Formula  Space group  Functional  Volume [Å³/atom]
CuAgTi2  P4mm  TM  15